DFT results

Within GGA-PBEsol, K₃Cl₂I (space group P6̄m2) (under 4 GPa pressure) is found to have a hole eff. mass (directional harmonic avg.) of 0.790 mₑ.
VTi₂ZrSi₄ (space group Pmmm) was studied in GGA-PBEsol, where its longest Ti bond length in the first coordination shell equals 2.941 Å.
Within GGA-PBEsol, NbTa₂PS₁₀ (space group Pmm2) (under 0.5 GPa pressure) (remark: doubtful: the cell's symmetry or starting geometry may have kept it from a lower structure) is found to have an electronic DOS in a window of about ±0.4 eV centered on the Fermi energy of 0.423 states/eV per atom.
Within r²SCAN, perovskite ZnNaF₃ ((001) plane strained biaxially by -1.5%) is found to have a calculated E_g^dir of 4.657 eV.
Within GGA-PBE, Sr2ZrTiO6 (space group I4/m) (at 8 GPa) is found to have a volume change of -4.582 %.
Within GGA-PBEsol, TeMoO6 (space group P4mm) (on the lattice of WMoO6) (remark: without LO-TO splitting) is found to have a highest optical phonon frequency at Γ of 964 cm⁻¹.
Ta₃CaSr₂O₉ (space group Cmmm) was studied in DFT-LDA, where its formation enthalpy equals -3.26 eV per atom.
K₂SeBr₆ (space group Fm3̄m) was studied in GGA-PBEsol, where its conduction-band effective mass equals 0.31 mₑ.